Calculated properties

[HSE06] interstitial O near the interface of Hf₀.₅Zr₀.₅O₂/SiO₂ on Si(001), 3.2 Å into the amorphous Hf0.5Zr0.5O2 from interface 3, the second interface of SiO2 with Hf0.5Zr0.5O2, bonded to 1 Hf + 2 Zr at charge -2 (remark: one site in one model; shallow levels aren't counted): thermodynamically stable charge state across the entire band gap of Si = -2 e